First-principles data

* SnTiN$_2$ (#166): MACE-MPA-0 (machine-learned potential) C11 237.7 GPa, C12 87.99 GPa, C13 62.45 GPa, C33 216.9 GPa, C44 -16.21 GPa
* Nb$_3$Cr$_2$N$_5$ (#12): PBE distance from nitrogen to the closest atom in its first coordination shell 2.060 Å, longest N–X distance (X = first-shell neighbor) 2.251 Å
* BeCd$_4$Se$_2$Te$_3$ (#8): LDA computed min. direct gap 0.434 eV
* K$_2$PtC$_2$ (#164): optB88-vdW mean atomic volume 23.8 Å³/atom